Computed values

At the PBE0-D3(BJ) level, gaseous [Sc(OH)3]2 shows a shortest center-to-ligand Sc-O distance of 1.869 Å, a longest Sc–O coordination distance at the Sc center of 2.080 Å, an intrinsic atomic orbital charge on the central Sc of 1.44 e, a Bader partial charge on the Sc centre of 2.14 e and an intramolecular distance between the two central atoms of 3.213 Å.

According to PBE0-D3(BJ), gaseous Sc(thd)3 (thd: 2,2,6,6-tetramethyl-3,5-heptanedionato) has a shortest center-to-ligand Sc-O distance of 2.072 Å, a longest Sc–O coordination distance at the Sc center of 2.086 Å, an intrinsic atomic orbital charge on the central Sc of 1.46 e and a Bader partial charge on the Sc centre of 2.21 e.

According to ωB97X-D3(BJ), gaseous ScO(OH) (name: hydroxooxoscandium) has a shortest Sc–O bond length (central atom to ligand) of 1.679 Å, a maximum Sc–O distance (central atom to ligand) of 1.927 Å and a θ_O-Sc-O of 126 deg.